hydrogenated amorphous silicon carbide (SiC:H) with 42% H (modelled as Si40C44H60), reaction Si-CH3 + NH3 → Si-NH2 + CH4 of one molecule with one Si-CH3 bond, at one 1.88 Å bond picked as typical, with the attacked Si bonded to 4 C, and the leaving C to 3 H and 1 Si at angles of 106°, 108° and 120° to the bond by PBE0-D3(BJ) on r2SCAN+rVV10 geometries (remark: barely checked against measurements; the glass is a bond-switching model; probably about 0.2 eV too low, to judge by coupled cluster on molecules) -> energy of the activated complex relative to the free gas and the bare glass 2.55 eV, Ea (from the molecule's lowest state next to the bond) 2.58 eV
amorphous InGaZnO_x (In/Ga/Zn molar ratio 1/3/2), O atom (bonded to 2 Ga and 1 Zn; 3.02 Å from the defect) at an O vacancy holding two H (charge +2; as one H on metal and a hydroxyl; the missing O was bonded to 2 Ga and 1 Zn; nearest metals Ga at 1.9 Å, Ga at 2.0 Å, Zn at 2.9 Å, Ga at 3.3 Å and Ga at 3.3 Å) by r2SCAN meta-GGA (remark: not checked against measurements; a learned potential made the glass; without the cell's charged background, about 0.2 eV higher per unit of positive charge; with the core hole its sign may differ) -> initial-state oxygen 1s core-electron binding energy minus its mean value in the film without defects 0.77 eV, initial-state O 1s core-level binding energy shift relative to the same atom in the defect-free structure 0.49 eV
gas-phase dissociation RhCp(CO)(SMe2) → RhCp(CO) + Me2S by B2GP-PLYP-D3(BJ)//ωB97X-D3(BJ) (remark: not checked against measurements; a ground state's spin is unsure) -> ΔE_diss(0 K) 1.98 eV
amorphous InGaZnO_x (In/Ga/Zn molar ratio 4/1/1), O atom (bonded to 2 In, 1 Ga and 1 Zn; 2.70 Å from the defect) at an O vacancy (charge +2; the missing O was bonded to 3 In and 1 Ga; nearest metals In at 2.2 Å, In at 2.3 Å, In at 2.4 Å, Ga at 2.4 Å and In at 3.1 Å) by LAK on r2SCAN geometries (remark: such values missed their lab check; a learned potential made the glass) -> ¹⁷O quadrupolar coupling constant C_Q -2.36 MHz
Si in Fd-3m, Ti dopant on the Si lattice site at the Shockley partial with 30° between its line and Burgers vector, Burgers vector 1/6⟨112⟩, line along ⟨110⟩, glide plane (111), core structure: glide set, with its core atoms paired along the line, one defect per 15.4 Å of line by HSE06 on r2SCAN geometries (remark: the same calculation in r2SCAN missed its lab check) -> defect–dislocation interaction energy at defect charge q = 0, with attraction counted as positive 0.97 eV
La2TeI2 in R-3m, crystal structure from r2SCAN by DFT (PBEsol) (remark: without dispersion, so weakly bound layers or chains may lie too far apart) -> resistivity–mean free path product for transport along a, constant-λ approximation 23.9 ×10⁻¹⁶ Ω m², ρλ along the c axis at constant λ 6120 ×10⁻¹⁶ Ω m², ρλ (constant λ, from direction-averaged σ) 35.8 ×10⁻¹⁶ Ω m²
gaseous LuI2, name: lutetium diiodide by binary-encounter-Bethe (BEB) theory on Hartree-Fock orbitals with an ωB97M-V threshold (remark: not checked against measurements; Hartree-Fock's electronic state may differ from DFT's) -> total electron-impact ionization cross section Q_ion(8 eV) 0.197 Å², total electron-impact ionization cross section Q_ion(10 eV) 0.539 Å², total electron-impact ionization cross section Q_ion(12 eV) 2.23 Å², total electron-impact ionization cross section Q_ion(15 eV) 5.36 Å², total electron-impact ionization cross section Q_ion(20 eV) 9.08 Å², total electron-impact ionization cross section Q_ion(30 eV) 12.8 Å²
amorphous InGaZnO4 of low density (5.53 g/cm³), Zn atom (bonded to 4 O; 3.47 Å from the defect) at interstitial H (charge +1; as a hydroxyl; nearest metals Zn at 2.3 Å, Ga at 2.4 Å, Zn at 2.8 Å, Zn at 2.9 Å and Zn at 3.1 Å) by HSE06 on r2SCAN geometries (remark: such values missed their lab check; a learned potential made the glass) -> ⁶⁷Zn NMR quadrupolar coupling parameter C_Q -18.9 MHz
SiCH3(ads) on (Co,Si)-terminated CoSi(100) with O preadsorbed at 7.7 nm⁻², 1.17 nm² surface supercell by rev-vdW-DF2 (remark: the surface itself rearranges; the layer rearranges into a lower form than its reference) -> adsorbate net charge from Bader charge analysis 0.54 e, ΔΦ_ads -0.57 eV, top harmonic vibrational frequency of the adsorbed species 3035 cm⁻¹
W in Im-3m, (9 9 -2) surface, unreconstructed, vicinal to (110) by LDA on rescaled PBEsol geometries (remark: not checked against measurements) -> electron work function 4.86 eV
LiPd in P-6m2, crystal structure from r2SCAN by HSE06 + Boltzmann transport with a constant relaxation time (remark: the same calculation in r2SCAN missed its lab check on Hall coefficients for a constant mean free path; so anisotropic that a polycrystal's value can lie far from the mean) -> 295 K ordinary Hall coeff. (low field, B along a, − for electrons, + for holes) -1.30 ×10⁻¹⁰ m³/C, low-field ordinary Hall coeff. (295 K, B ∥ c, n-type negative) -1.64 ×10⁻¹⁰ m³/C, orientation-averaged normal Hall coefficient at 295 K (low field, negative for n-type conduction) -1.41 ×10⁻¹⁰ m³/C
gas-phase reaction SiBr → Si + Br by PBE0-D3(BJ) -> bond dissociation enthalpy (BDE) at 298 K 367.7 kJ mol⁻¹, entropy of reaction at 298 K and 1 bar 95 J/(mol K)
CH3CHCHN(CH3)CH3/NiSi(111) with mixed Ni/Si termination by detailed balance with unit sticking on rev-vdW-DF2 (remark: this method missed its lab check on binding energies) -> common logarithm of the desorption rate coefficient k_des in s⁻¹ at 200 °C -0.9, common logarithm of the desorption rate coefficient k_des in s⁻¹ at 300 °C 2.7, common logarithm of the desorption rate coefficient k_des in s⁻¹ at 400 °C 5.2
SiH2CH3 adsorption on Si-terminated MnP-type RhSi(011), axes ordered b < a < c by rev-vdW-DF2 -> adsorbate net charge from Bader charge analysis 0.27 e, work function shift on adsorption at 1 adsorbate per 1.58 nm² -0.23 eV, top harmonic vibrational frequency of the adsorbed species 3013 cm⁻¹
non-crystalline Al2O3 with 7.2 surface OH groups per square nanometer, reaction O-H* + Hf(NMe2)4 → O-Hf(NMe2)3* + HNMe2 (Hf(NMe2)4 = tetrakis(dimethylamido)hafnium) at a full inhibitor layer of (dimethylamino)trimethylsilane (bound by SiMe3(NMe2) + H* → SiC3H9* + C2H7N; 2.7 per nm²), less one molecule per cell,, 1.11 nm² surface unit cell by rev-vdW-DF2//r2SCAN+rVV10 (remark: not checked against measurements; one patch of a glass that a learned potential made; the slab has a lower form) -> ETS relative to the separated reactants -0.42 eV, barrier height measured from the adsorbed state 0.49 eV, final-state energy with products adsorbed, relative to reactants at infinite separation -1.10 eV, ΔE_rxn (separated reactants → separated products) -1.20 eV
MoO2Cl(a) → MoO2(a) + Cl(a) on the Si-terminated (112) face of the tetragonal polymorph of MoSi2 by rev-vdW-DF2 (remark: this method missed its lab check; the surface itself rearranges) -> ETS − EIS, with the adsorbed reactant as initial state 0.35 eV
rs-AlN with 25 cation% Yb, fully relaxed, single Al36Yb12N48 SQS by DFT-LDA (remark: the same calculation in r2SCAN+rVV10 missed its lab check) -> ΔE vs. wurtzite (B4) 210.3 meV per formula unit
subsurface interstitial F under the Al/Sc-terminated Al3Sc(111) surface, the most weakly bound atom of an adsorbed layer of 4.6 F atoms/nm² (4 per cell), with the others left on the surface, most stable site 2.15 to 4.3 Å deep by rev-vdW-DF2 (remark: this method missed its lab check on pure metals) -> energy difference ΔE with respect to F at the surface adsorption site 2.24 eV
ZrO2 in Pca21, Au at the Zr position by DD-RSH-CAM -> highest stable charge state 1 e, lowest stable charge state q -3 e
a shorted capacitor of polar (Pca21) Hf0.5Zr0.5O2 (111) between Ti(0001) electrodes, 6 cation planes thick, ordered alloy, hcp Ti strained to fit the film, abrupt single-domain model, polarization counted from cubic fluorite by TASK on r2SCAN+rVV10 geometries (remark: the same calculation in HSE06 missed its lab check; the electrode is strained by up to 7.9%; an electrode reconstructed) -> Schottky barrier for electrons ΦBn (P away from the contact) 1.23 eV, electron Schottky barrier height with polarization pointing toward the interface 1.41 eV, EF − EV at the interface that the polarisation points away from 4.07 eV, p-type SBH (polarization into the interface) 3.89 eV
gas-phase reaction SnH3(CF3) → SnH2 + CHF3 by r2SCAN-D4//PBE0-D3(BJ) (remark: not checked against measurements) -> ΔH‡ (298 K), one step 202.3 kJ mol⁻¹
bare Ru(0001), intact adsorbed MeSH, coverage 0.99 per nm² by r2SCAN on r2SCAN+rVV10 geometries (remark: at best metastable, as a reacted form is lower) -> work function after adsorption 4.02 eV
HfSiSe in P4/nmm, r2SCAN structure by DFT (PBEsol) -> resistivity–mean free path product for transport along a, constant-λ approximation 22.7 ×10⁻¹⁶ Ω m², ρλ along the c axis at constant λ 141 ×10⁻¹⁶ Ω m², ρλ (constant λ, from direction-averaged σ) 31.5 ×10⁻¹⁶ Ω m²
clean GaAs(001) beta2(2x4), reaction H2S(g) → SH* + H* (dissociative adsorption; SH goes to the Ga atom and H to the As atom) at a threefold atom at the trench's edge and the dimer atom that it bears (bare Ga and bare As), surface cell area 2.55 nm² by RPBE//r2SCAN+rVV10 (remark: r2SCAN+rVV10 missed its lab check on barriers) -> ΔE‡ (from the adsorbed state) 0.66 eV, ETS relative to separated reactants 0.47 eV, reverse activation barrier Ea(rev) 0.90 eV
the gas-phase dissociation SiMe2(vinyl) → SiMe(vinyl) + CH3 by r2SCAN-D4//ωB97X-D3(BJ) (remark: not checked against measurements) -> ΔE_diss(0 K) 2.77 eV
the aqueous cleavage of the Si-O bond of Si(OH)F2-OSiH3 (a cluster model of SiO2) by H2F3⁻, 3 further explicit waters, etchant at 1 mol/L, an alternative to the lowest path found, associative path by ωB97M-V/SMD//B3LYP-D4 (remark: this method missed its lab check) -> overall free-energy barrier ΔG‡ (25 °C, largest climb from the reactants or any earlier minimum) 28.3 kJ mol⁻¹
amorphous InGaZnO_x (In/Ga/Zn molar ratio 1/1/2), Ga atom (bonded to 4 O; 3.25 Å from the defect) at an O vacancy (charge 0; the missing O was bonded to 1 Ga and 2 Zn; nearest metals Ga at 1.5 Å, Zn at 1.6 Å, Zn at 1.7 Å, Zn at 3.2 Å and Ga at 3.3 Å) by r2SCAN meta-GGA (remark: not checked against measurements; a learned potential made the glass; with the core hole its sign may differ) -> initial-state gallium 1s core-electron binding energy minus its mean value in the film without defects -0.14 eV, initial-state Ga 1s core-level binding energy shift relative to the same atom in the defect-free structure -0.07 eV
monoclinic P21/c ZrO2 with 3.12% cation-site Sr doping and 1.56% of O sites vacant for charge compensation, -1% biaxial strain relative to the polar phase's (001) plane, lowest-energy orientation for this phase, one Zr31SrO63 SQS cell by r2SCAN+rVV10 -> average effective coordination number of Sr 5.6, mean bond length at Sr sites 2.394 Å, average effective coordination number of Zr 6.6, mean bond length at Zr sites 2.129 Å, average effective coordination number of O 3.4, mean bond length at O sites 2.131 Å
InP (F-43m) at 6.25% C occupancy of the In site (1.2×10²¹ C atoms per cm³), periodic array of neutral dopants, at the undoped r2SCAN+rVV10 lattice, a competing form, site symmetry -43m by r2SCAN meta-GGA (remark: not checked against measurements) -> ΔE relative to the most stable form with 3m site symmetry 0.17 eV, interatomic distance from C averaged over its first nearest neighbors (1NN) 2.029 Å, off-centre displacement of carbon 0.00 Å
bare β-Si3N4(0001), reaction Hf(NMe2)3* → Hf(NMe2)2* + NMe2* (further dissociation; following Hf(NMe2)4 → Hf(NMe2)3* + NMe2*; the grafted Hf is bonded to one N of the surface), 1.50 nm² cell by r2SCAN+rVV10 (remark: other bonds change too) -> R(N-Si) in the transition-state geometry, new bond 2.58 Å, R(Hf-N) in the transition-state geometry, new bond 2.20 Å, R(Hf-N) in the transition-state geometry, bond broken 5.79 Å, lower bound on the TS imaginary frequency 141 cm⁻¹
CHCCHCC* → CCCHCC* + H* on the Sc/Si-terminated ScSi(010) surface (lattice constants c < a < b) by harmonic transition-state theory on rev-vdW-DF2 (remark: this method missed its lab check on barriers) -> log10 of the forward rate coefficient in s⁻¹ at 200 °C 4.6, log10 of the forward rate coefficient in s⁻¹ at 300 °C 6.1, log10 of the forward rate coefficient in s⁻¹ at 400 °C 7.2, log10 of the reverse reaction rate per site in s⁻¹ at unit coverages and 300 °C 5.9
isolated neutral Be–Tc diatomic system, for the lowest-energy unrestricted determinant found by scalar-relativistic r2SCAN -> spin-squared expectation value ⟨S²⟩ at 1.4 Å 3.98, spin-squared expectation value ⟨S²⟩ at 1.5 Å 3.93, spin-squared expectation value ⟨S²⟩ at 1.6 Å 3.91, spin-squared expectation value ⟨S²⟩ at 1.8 Å 3.96, spin-squared expectation value ⟨S²⟩ at 2 Å 4.12